{"compound": "GaRhLa", "space_group": "#129", "system": "Pb incorporated on the Ga sublattice (PbGa), on 1 of 8 sublattice sites", "method": "PET-OMAD-S (machine-learned potential)", "ΔE_sub [eV]": 0.7}